First-principles data

r²SCAN run on silver sesquioxide [Fdd2, no. 43] finished: lattice thermal conductivity in its best direction at 300 K by the Boltzmann equation in r2SCAN = 33.46 W/(m K)
r²SCAN run on Y2Ge2O7 [P21/m] finished: lattice thermal conductivity in its best direction at 300 K by the Boltzmann equation in r2SCAN = 7.82 W/(m K)